Computed values

According to DD-r2SCAN, Ba replacing Hf next to Ta replacing Hf ($\mathrm{Ba_{Hf}}$–$\mathrm{Ta_{Hf}}$) in monoclinic hafnia (μ$_{tot}$(q = 0) = 1 μB, μ$_{tot}$(q = -1) = 0 μB, q = -1 in a metastable atomic configuration) (remark: one charge is never the lowest (negative U)) has a mass-weighted displacement ΔQ between the charge states (0/-1) of 4.99 amu^½ Å and a largest displacement of an atom between the charge states (0/-1) of 0.31 Å. According to PBE0-D3(BJ)/SMD//B3LYP-D4 with no outer waters, the aqueous conversion of [WO(C6H4O2)(OH)(H2O)2] (distorted octahedral, doublet, ligand bound by 2 phenolic O) to [WO(C6H4O2)(OH)(H2O)] (trigonal bipyramidal, doublet, ligand bound by 2 phenolic O) (balanced by liquid water; ligand, in any protonation state: catecholate) (remark: not checked against measurements) has a standard Gibbs energy change at 25 °C of -3.2 kJ/mol. According to r2SCAN+rVV10, the ligand transfer F* + Al(NMe2)3 → NMe2* + AlF(NMe2)2, which hands NMe2 to a top Zn atom (originally bonded to 4 F and 1 O) on fluorinated wurtzite ZnO(10-10), with 11.9 F per nm² (1.34 nm² cell) (remark: its electronic state is in doubt; the surface is metastable, as it has a lower form) has a zero-point correction to the activation barrier (from the adsorbed state) of -0.02 eV, a zero-point correction to the transition-state energy (relative to the separated reactants) of -0.02 eV and a zero-point correction to the adsorption energy before reaction of 0 eV. At the harmonic transition-state theory on rev-vdW-DF2 level, the dissociation step *Co(CO)(NO) → *Co(CO) + *NO on the (110) facet of CoAl terminated by both Al and Co (remark: this method missed its lab check on barriers; a ligand is bound by another atom than usual; the saddle has no imaginary mode on a rigid slab) shows a log10 of the forward rate constant in s⁻¹ (200 °C) of 7.1, a log10 of the forward rate constant in s⁻¹ (300 °C) of 8.1 and a log10 of the forward rate constant in s⁻¹ (400 °C) of 8.8. At the HSE06-D3(BJ)//r2SCAN+rVV10 with a ωB97M-V cluster correction level, the reaction O-GeH3* + NH3 → O-GeH2(NH2)* + H2 (co-reactant's ligand exchange; following O-H* + Ge2H6 → O-GeH3* + GeH4; the grafted Ge is bonded to one O of the surface; GeH3 = germyl) on α-cristobalite SiO$_{2}$(101) surface with 4.9 single silanol groups/nm² (lateral cell size 1.63 nm²) (remark: r2SCAN+rVV10 missed its lab check on barriers) shows an activation barrier (from the adsorbed state) of 1.88 eV, a transition-state energy (relative to the separated reactants) of 1.23 eV and a reverse barrier (from the adsorbed products) of 1.61 eV. At the r²SCAN level, an O atom (bonded to 1 In and 2 Ga at 1.84 to 2.18 Å) in amorphous In-Ga-Zn oxide (In:Ga:Zn = 2:3:1) (defect-free, quenched sample 7) (remark: such values missed their lab check; a learned potential made the glass) shows a quadrupole coupling C_Q of ¹⁷O of 5.78 MHz and a field-gradient asymmetry η of 0.25. At the optB88-vdW//rev-vdW-DF2 level, the dissociation step *CH$_{2}$C(CH)CH$_{2}$ → *CH$_{2}$CCH + *CH$_{2}$ on the (100) facet of HfN terminated by both Hf and N (remark: not checked against measurements) shows a reaction energy (each species adsorbed separately) of 0.73 eV. At the RPBE ΔSCF on r2SCAN+rVV10 geometries level, a surface Cu atom (bonded to 9 Cu, and to Si of the adsorbate; 0.1 Å above the adsorbate-free surface's top heavy atom) beside the adsorbed product of the step SiH2* → SiH* + H* (earlier: SiH4 dissociates at its bond to H, then the fragment gives H to the face) on Cu(111) (clean surface) (adsorbate coverage of 1.14 per nm²) (remark: its lab check passed, but had no case like this; the product may have lower forms) shows a core-level Cu 2p3/2 binding energy (from the Fermi level, calibrated to one measured line) of 932.71 eV and a core-level Cu 2p3/2 binding-energy shift (relative to the substrate's own line) of -0.10 eV.